{"compound": "ZB gallium arsenide", "system": "pair made of substitutional Si on the As site and substitutional Si on the As site (SiAs–SiAs), charge -1, spin 1/2, about C2v symmetry, nucleus: As with 4 Ga at 2.45 to 2.49 Å, 4.01 Å from the atom with the most spin, mean of 2 alike", "method": "PBEsol on HSE06 geometries", "remark": "probably depends on the cell's size", "C_Q(⁷⁵As) [MHz]": 11.7, "net spin within the atom's Voronoi cell [electrons]": 0.039}